Calculated properties

antiparallel HfSe2/GaSe heterobilayer with AbbA BaC stacking (HfSe2 on top), anion positions in capital letters, lowest plane first, strained to remove the lattice mismatch
functional: rev-vdW-DF2
remark: not checked against measurements
potential step (top vacuum minus bottom vacuum): -7.4 mV
interlayer shear mode (SM) frequency for rigid layers: 10.4 cm⁻¹
interlayer breathing mode of rigid layers: 25.8 cm⁻¹